{"compound": "the reaction Ru(PhEt)(chd)* → Ru(cyclo[C(CH2CH2)CHCHCHCHCH])(chd)* + H* on Ru(10-15) precovered with 11.8 H per nm²", "system": "1.69 nm² cell, PhEt: ethylbenzene, chd: 1,3-cyclohexadiene", "method": "harmonic transition-state theory on rev-vdW-DF2", "remark": "this method missed its lab check on clean surfaces' barriers; any barrier to entering the layer is left out; may be too fast, as any rise to the separated fragments isn't counted", "log10 of the reactive sticking probability at 300 °C, assuming no blocking by the layer": 0.0}
{"compound": "rhombohedral perovskite LaAlO3", "system": "manganese-for-aluminum substitution, total magnetic moment 3 μB for q = +1 and 4 μB for q = 0", "method": "HISS", "remark": "a lower electronic state was found; the carrier changes its orbital on the way; such barriers missed their lab check, and real ones can be far lower", "Marcus activation energy for electron capture by the defect in charge state +1 [eV]": 0.63, "classical hole trapping barrier from configuration-coordinate potential energy curves, defect charge 0 before capture [eV]": 0.36, "Marcus barrier for hole capture in charge state 0 [eV]": 0.26}
{"compound": "ferroelectric orthorhombic (Pca2_1) Hf0.5Zr0.5O2(001) sandwiched between RuAl(110) electrodes under short-circuit conditions", "system": "8 cation planes thick, ordered alloy, CsCl-type RuAl strained to fit the film, abrupt single-domain model, polarization counted from cubic fluorite, with 1/2 O added for each outermost cation at its top interface, polarized away from the top interface, at the interface that the polarization points away from", "method": "r2SCAN+rVV10", "remark": "not checked against measurements", "interfacial Hf–Al contact density (Hf in the film, Al in the electrode) [per nm²]": 3.8, "shortest contact distance between film Hf and electrode Al atoms [angstrom]": 2.91, "mean separation of film Hf and electrode Al atoms in contact across the interface [angstrom]": 3.18, "interfacial Zr–Al contact density (Zr in the film, Al in the electrode) [per nm²]": 2.5, "shortest contact distance between film Zr and electrode Al atoms [angstrom]": 3.02, "mean separation of film Zr and electrode Al atoms in contact across the interface [angstrom]": 3.06}
{"compound": "acetic acid adsorbed on bare Ag(111)", "system": "coverage 0.87 per nm², intact", "method": "vdW-DF2", "remark": "the same calculation in r2SCAN+rVV10 missed its lab check", "adsorption energy E_ads (negative = exothermic) [eV]": -0.31}
{"compound": "hydroxylated (-111) surface of monoclinic HfO2 with 2.3 terminal OH/nm² and 2.3 bridging OH/nm²", "system": "band of the bend of OH bonded to two Hf (the 5th highest in wavenumber of 5 such; one mode per cell) at the reacting site after the step O-H* + TiCl4 → O-TiCl3* + HCl, 1.3 nm² surface cell", "method": "rev-vdW-DF2", "remark": "not checked against measurements; the product may have lower forms", "IR intensity per cell with the field normal to the surface [km/mol]": 1.3}
{"compound": "a shorted capacitor of polar (Pca21) ZrO2 (001) between RhAl(110) electrodes", "system": "8 cation planes thick, CsCl-type RhAl strained to fit the film, abrupt single-domain model, polarization counted from cubic fluorite, polarized from bottom to top, with one O moved from the film's outermost layer into the electrode at the top interface, one per 80 Å², neutral cell", "method": "LDA on r2SCAN+rVV10 geometries", "remark": "the same calculation in r2SCAN+rVV10 missed its lab check; an electrode reconstructed; the defect may be spread over several sites; includes a slide or shear of the stack", "film-to-electrode O transfer energy ΔE [eV]": 2.37}
{"compound": "a perfect crystal of fcc Cu", "system": "pulled normal to (221) at 0 K with the lateral lattice held and no shear, in its smallest cell, which allows no slip, tension positive", "method": "DFT (PBEsol)", "axial stress at an applied strain of 18% [GPa]": 23.1, "axial stress at an applied strain of 21% [GPa]": 23.8, "axial stress at an applied strain of 24% [GPa]": 24.2, "axial stress at an applied strain of 25.5% [GPa]": 24.2, "axial stress at an applied strain of 26.25% [GPa]": 24.2, "axial stress at an applied strain of 27% [GPa]": 24.1}
{"compound": "amorphous In-Ga mixed oxide with a molar In-to-Ga ratio of 2:1", "system": "In atom (with a share of the trapped electrons; neighbours O at 2.13, 2.19, 2.21 and 2.39 Å; nearest metal Ga at 2.86 Å; 1.9 Å from the defect) at an O vacancy (charge 0; the missing O was bonded to 2 In and 1 Ga; nearest metals Ga at 1.6 Å, In at 1.9 Å, In at 2.6 Å, Ga at 3.1 Å and In at 3.6 Å)", "method": "r2SCAN meta-GGA", "remark": "such values missed their lab check, which had only other elements; a learned potential made the glass; the sign means little, as η is near 1", "quadrupole coupling constant C_Q of ¹¹⁵In [MHz]": -203, "electric-field-gradient (EFG) asymmetry η": 0.94}